DFT results

Calculations on the reaction Ru(cod)(CO)3* + O* → Ru(cod)(CO)2* + CO2* on Ru(0001) (cod: 1,5-cyclooctadiene) with r2SCAN+rVV10//rev-vdW-DF2 (remark: the same calculation in rev-vdW-DF2 missed its lab check; a ligand is bound by another atom than usual; only an estimate, as no saddle converged) yield an Ea relative to separately adsorbed reactants of 2.09 eV. Calculations on the reaction MoO2(acac)2* + O* → MoO2(acac)* + CH3C(O)2CHC(CH3)O* on Mo(111) (acac: acetylacetonate) with rev-vdW-DF2 (remark: this method missed its lab check; the saddle is only one stage's, and another may be higher; the barrier may be too low, as DFT didn't follow the whole path; DFT didn't follow the whole path) yield an Ea relative to separately adsorbed reactants of 1.24 eV.